Simulation summary

CuSr2O2At [R-3m], Cd at the Cu position (Cd_Cu), substituted fraction x = 1/4
functional: DFT (r2SCAN)
cell parameter a: 4.117 Å
cell parameter along the c axis: 30.80 Å
average distance from the dopant site to its 2 nearest neighbors: 2.116 Å
ΔV_atom/V_atom: 1.840 %

SnCd2SiP4 [I-4]
functional: SevenNet-l3i5 (machine-learned potential)
remark: without LO-TO splitting
highest optical phonon frequency at Γ: 424 1/cm

Zn2Sr3Ba [C2/m], neutral Zn vacancy defect (Vac_Zn) (site 1 of 2), 36-atom host supercell
functional: hybrid DFT (HSE06)
density of states N(E) averaged over approximately EF ± 0.4 eV: 0.974 states/eV per atom

Al2In5As4Sb3 [Cm], neutral As-on-Sb antisite defect (As_Sb) (next to 4 In), 28-atom host supercell
functional: PBE0
theoretical widest gap in the density of states around EF: 1.031 eV
theoretical HOMO-LUMO energy gap ΔEHL: 1.031 eV

(001) IrNa2O4 surface [C2/m], 5.2 Å thick
functional: DFT (r2SCAN)
surface energy per unit area: 0.42 J m⁻²

PdAuAgSn2 [P3m1]
functional: HISS
theoretical energy band gap: 0.00 eV

(11-20) CuNiMo surface [P-6m2], 6.1 Å thick
functional: SevenNet-0 (machine-learned potential)
surface energy per unit area: 1.99 J m⁻²

(100) Ni7Ir3 surface [C2/m], 12.6 Å thick
functional: DFT (r2SCAN)
surface energy per unit area: 2.89 J m⁻²